Calculated properties

zinc-blende Si0.5Ge0.5, C_i center, an ordered alloy, charge -1, spin 1/2, about Cs symmetry, nucleus: Ge with 4 Si at 2.42 to 2.51 Å, 3.45 Å from the atom with the most spin | PBEsol on HSE06 geometries (remark: the isotropic part lacks core polarization) | isotropic ⁷³Ge hyperfine coupling a -33.0 MHz | axial ⁷³Ge hyperfine coupling b (A∥ = a + 2b) 0.44 MHz
alpha-quartz GeO2 (P3_121, #152), B_Ge center, charge +1, spin 1, about C1 symmetry, nucleus: Ge with 4 O at 1.73 to 1.81 Å, 3.35 Å from the atom with the most spin | DD-PBE0 on HSE06 geometries (remark: a lower, rearranged state exists; the isotropic part lacks core polarization) | isotropic ⁷³Ge hyperfine coupling a 4.99 MHz | axial ⁷³Ge hyperfine coupling b (A∥ = a + 2b) -0.06 MHz
diamond-cubic Ge, B_Ge–V_Ge complex, at the measured lattice, charge 0, spin 1/2, about Cs symmetry, nucleus: Ge with 4 Ge at 2.44 to 2.47 Å, 4.11 Å from the atom with the most spin, mean of 2 alike | HSE06 (remark: sensitive to the k-mesh; rough, as it's sensitive to the k-mesh; the isotropic part lacks core polarization) | isotropic ⁷³Ge hyperfine coupling a -15.1 MHz | axial ⁷³Ge hyperfine coupling b (A∥ = a + 2b) -2.06 MHz
alpha-quartz SiO2, Ge_Si–N_O complex, charge 0, spin 1/2, about C1 symmetry, nucleus: Ge with 3 O at 1.73 Å and 1 N at 1.80 Å, part of the defect, 1.8 Å from the atom with the most spin | PBEsol on HSE06 geometries (remark: the isotropic part lacks core polarization) | isotropic ⁷³Ge hyperfine coupling a 21.8 MHz | axial ⁷³Ge hyperfine coupling b (A∥ = a + 2b) -0.60 MHz